Simulation summary

[DFT (r2SCAN)] Ag2ZnSiO4 (No. 13): formation energy from the elements = -1.6 eV atom⁻¹
[r2SCAN, from the Fermi surface] MnAg2P2 (No. 164): directionally averaged Drude plasma energy = 4.90 eV
[hybrid DFT (HSE06)] K3AgF4 (Pm-3m): theoretical E_g (direct) = 5.52 eV
[optB86b-vdW] CHAsO (Cmc21): volume = 10 Å³ per atom
[DFT (r2SCAN)] Li2ZnSi (No. 216): crystallographic density D_x = 3.28 g/cm^3, cohesive energy = 2.61 eV atom⁻¹
[PBE, from the Fermi surface] L12 Ni3Sn (Pm-3m): directionally averaged Drude plasma energy = 1.56 eV
[DFT-PBE] La2NiIr3 (No. 166): total magnetic moment per atom = 0.0 μB per atom
[DFT (r2SCAN)] CaTi2S4 (No. 2): formation energy from the elements = -1.8 eV atom⁻¹
[r2SCAN+rVV10] Y2O2(CN2) (No. 164): ε_s = 11
[DFT-PBEsol] ThIrAl (No. 189): bulk resistivity at room temperature = 41 μΩ cm
[DFT-PBEsol] LaCBr (No. 12): formation energy from the elements = -1.1 eV atom⁻¹
[r2SCAN, of the electrons alone, at long wavelengths] PbBrCl3 (No. 12): n_max − n_min = 0.592, n = 2.104